{"compound": "acid attack by aqueous H₃O⁺ on SiF₃-OH that hydrolyzes its Si-O bond", "system": "extra explicit waters: 3, etchant: 1 M, mechanism: associative", "method": "ωB97M-V/C-PCM//B3LYP-D4", "remark": "this method missed its lab check; probably too high, as the hydronium must stay beside the bond", "Gibbs energy barrier at 25 °C (largest rise from the reactants or any minimum reached first) [kJ/mol]": 87.4, "log10 of the Eyring rate per bond in s⁻¹ (25 °C, 1 mol/L of etchant)": -2.5}
{"compound": "wet-etch step in which aqueous HF₂⁻ and NH₄⁺ together break the Si-O bond of the SiO₂ model Si(OSiH₃)₃-OH", "system": "3 extra explicit H2O, [preassociated etchant] = 1 M, associative alternative to the lowest-energy path found", "method": "ωB97M-V/C-PCM//B3LYP-D4", "remark": "this method missed its lab check", "Gibbs energy barrier at 25 °C (largest rise from the reactants or any minimum reached first) [kJ/mol]": 58.6}